Simulation summary

r²SCAN predicts that C15 ScAl2 (#227) (-1.5% uniaxial strain along [111]) has a density of states within about 0.2 eV of the Fermi level of 0.552 states/eV per atom.
PBE+SOC gives BaNi2As2 (#12) a density of states within about 0.2 eV of the Fermi level of 0.695 states/eV per atom.
GGA-PBE gives Ta3Hf2C5 (#12) a density of states within about 0.2 eV of the Fermi level of 0.267 states/eV per atom.
optB88-vdW gives PtPd3Ni2Si3 (#38) (-2% uniaxial strain along [001]) a density of states within about 0.2 eV of the Fermi level of 0.219 states/eV per atom.